Q: What does r2SCAN give for substitutional sulfur on the oxygen site (S_O) in quartz (silicon dioxide) [P3₂21, no. 154] (in the q = +2 charge state) (remark: such values missed their lab check; metastable, as the same atoms form a lower defect)?
A: The initial-state O 1s core-level shift (CLS, binding-energy scale) from the perfect lattice for one atom in the shell 3.3 Å from the defect center, ranked 3rd of the shell's 3 site classes by decreasing value is 1.39 eV, the initial-state O 1s core-level binding energy shift relative to the pristine crystal for an atom 3.3 Å from the defect center (2nd highest value among 3 inequivalent site types at that distance) is 1.56 eV, the oxygen 1s initial-state core-level shift (CLS) in binding energy with respect to the pristine crystal, for the one atom with the highest value among 3 inequivalent types 3.3 Å from the center of the defect is 2.13 eV and the O 1s binding energy shift relative to defect-free bulk in the initial-state approximation (single atom 3.4 Å from the defect centre) is 2.07 eV.

Task: estimate the scalar-relativistic r²SCAN result for a neutral Li atom interacting with a neutral Ge atom in vacuum (different orbitals for different spins, lowest state found).
Answer: net number of unpaired spins at a separation of 1.3 Å 1, net number of unpaired spins at a separation of 1.4 Å 1, net number of unpaired spins at a separation of 1.5 Å 3, net number of unpaired spins at a separation of 1.6 Å 3, net number of unpaired spins at a separation of 1.8 Å 3 and net number of unpaired spins at a separation of 2 Å 3

Task: estimate the HSE06 on r²SCAN+rVV10 geometries result for layered h-AlN (constrained flat) with 8.33% La on the cation sublattice and the dopants restricted to every other c-plane (no external stress, supercell composition Al₄₄La₄N₄₈) (remark: not checked against measurements).
Answer: valence band top measured from that of the wurtzite phase, using anion alignment 0.44 eV and lowest unoccupied level relative to that of the wurtzite phase, aligned at the anions -0.53 eV

Q: What does DD-r²SCAN give for substitutional nitrogen on the oxygen site (N_O) in monoclinic hafnia [P2₁/c, no. 14] (O site surrounded by 3 Hf atoms averaging 2.08 Å away, m_tot(q = 0) = 1 μB, m_tot(q = -1) = 0 μB, q = -1 not in its ground-state configuration) (remark: one charge is never the lowest (negative U))?
A: The ΔQ (0/-1) is 2.86 amu^½ Å and the maximum ionic displacement between the 0 and -1 charge states is 0.13 Å.

Task: estimate the HSE06 on r²SCAN geometries result for a Zn atom (bonded to 4 O at 1.88 to 2.07 Å) in amorphous Ga-Zn oxide (Ga:Zn = 2:1) (defect-free, quenched sample 1) (remark: such values missed their lab check; a learned potential made the glass).
Answer: ⁶⁷Zn C_Q -29.8 MHz

Q: What does LAK with a full core hole on r²SCAN geometries give for an O atom (of a hydroxyl; neighbours Zn at 1.93 Å (which has 4 O), In at 2.13 Å (6 O), Zn at 2.17 Å (5 O); H at 0.979 Å; 0.98 Å from the defect) at interstitial H (charge +1; as a hydroxyl; nearest metals Zn at 2.2 Å, Zn at 2.4 Å, In at 2.5 Å, Ga at 2.7 Å and Ga at 2.8 Å) in non-crystalline InGaZnO₄ (remark: such values missed their lab check; a learned potential made the glass)?
A: The E_onset(with defect) − E_onset(without defect) for the same atom's O K-edge absorption is 1.65 eV and the O K-edge XANES centroid shift (same atom, with defect minus without) is 0.85 eV.

Q: What does DD-r²SCAN give for a nitrogen–silicon divacancy (Vac_N–Vac_Si) in beta-silicon nitride [P6₃/m, no. 176] (N site surrounded by 3 Si atoms averaging 1.73 Å away, m_tot(q = -1) = 0 μB, m_tot(q = -2) = 1 μB, q = -1 not in its ground-state configuration) (remark: a lower electronic state was found; one charge is never the lowest (negative U); such values missed their lab check)?
A: The photoluminescence linewidth at 0 K for recombination of a conduction-band electron with the defect in charge state -1 is 0.53 eV.

Task: estimate the r²SCAN+rVV10 result for the band of the antisymmetric Si-Cl stretch of Cl bonded to Si (one mode per cell) at the reacting site after the step SiHCl3(g) → SiHCl2* + Cl* (at two bonded surface atoms (bare Si and bare Si)) on Si(110) covered with hydrogen except at the reacting site (supercell cross-section 1.3 nm²) (remark: not checked against measurements; this method's intensities are noisy on Si and Ge, and weak ones by twofold or more; the product may have lower forms).
Answer: surface-normal component of the infrared intensity per cell 0.9 km/mol

Task: estimate the ωB97M-V//ωB97X-D3(BJ) result for the gas-phase dissociation HfCp(NH2)3⁺ → HfCp(NH2)2⁺ + NH2 (remark: not checked against measurements).
Answer: reaction energy for dissociation at 0 K 1.98 eV

Task: estimate the r²SCAN+rVV10 result for the reaction AsH2C(CH3)3(g) → AsHC(CH3)3* + H* (dissociative adsorption) at neighbouring atoms of two dimers in one row (bare Ge and bare Ge) on clean Si(001)-2x1 (periodic surface cell, 2.36 nm²) (remark: not checked against measurements).
Answer: E_ads before reaction (negative = bound) -1.34 eV

Q: What does rev-vdW-DF2//r²SCAN+rVV10 give for HfCp(NMe2)3 adsorbed on bare rutile SnO2(110) (molecular adsorption, coverage 0.78 nm⁻²) (remark: not checked against measurements; partly dissociated, with a bond stretched by over 18%; electrons probably enter the slab's conduction band, so it's sensitive to the cell and method; a lower structure may have been missed; depends on the slab's thickness; at best metastable, as a reacted form is lower in r2SCAN+rVV10)?
A: The energy of adsorption, negative when adsorption is favorable is -2.87 eV.

Q: What does r2SCAN give for an O atom (bonded to 2 Ga and 1 Zn; 2.61 Å from the defect) at an O vacancy holding one H (charge +1; as H on metal; the missing O was bonded to 3 In and 1 Ga; nearest metals Ga at 1.9 Å, In at 2.2 Å, In at 2.4 Å, In at 2.5 Å and Ga at 3.4 Å) in a-In–Ga–Zn–O with cation ratio In:Ga:Zn = 2:1:2 (remark: such values missed their lab check; a learned potential made the glass)?
A: The C_Q(¹⁷O) is 4.18 MHz and the EFG asymmetry parameter η is 0.41.

Task: estimate the RPBE result for Pd diffusion along the Σ5 (310)[001] symmetric tilt grain boundary in fcc Au (remark: the same calculation in r2SCAN missed its lab check; may depend on the cell's width).
Answer: activation energy difference relative to bulk diffusion, along the easiest direction -0.40 eV and minimum Qgb plus segregation energy, relative to lattice diffusion -0.37 eV

Q: What does dielectric-dependent range-separated hybrid r²SCAN give for interstitial tungsten embedded within a suspended 2H-phase WSe₂ monolayer subjected to 4% equibiaxial tension (remark: such values missed their lab check)?
A: The E(+1/0) - E_VBM is 0.72 eV, the E_CBM - E(+1/0) is 1.23 eV and the ε(+1/0) vs. vacuum is -5.13 eV.

Q: What does RPA+rSE@PBEsol//r²SCAN+rVV10 give for AlCl₃ on 4H-SiC(0001) terminated by one H atom per surface Si atom (molecular adsorption, coverage 1.02 nm⁻²) (remark: not checked against measurements; counts from the monomer, though the vapour can be largely dimers)?
A: The energy of adsorption, negative when adsorption is favorable is -0.42 eV.

Task: estimate the r²SCAN+rVV10 on rescaled PBEsol geometries result for adsorbed N* on the (100) facet of copper [Fm-3m, no. 225] (N line density of one atom per 7.6 Å of ledge, unreconstructed vicinal (9 -1 1) face with ledges along [011] and terraces 11.4 Å across) (remark: not checked against measurements).
Answer: E_terrace − E_step (total energies at the most stable site of each kind, positive if the step is preferred) -0.07 eV, change in step line energy upon N segregation from the terrace to the step edge 9 meV/Å, dilute-limit Boltzmann estimate of log10(best step site occupancy/best terrace site occupancy) at 25 °C -1.2, dilute-limit Boltzmann estimate of log10(best step site occupancy/best terrace site occupancy) at 200 °C -0.7 and dilute-limit Boltzmann estimate of log10(best step site occupancy/best terrace site occupancy) at 400 °C -0.5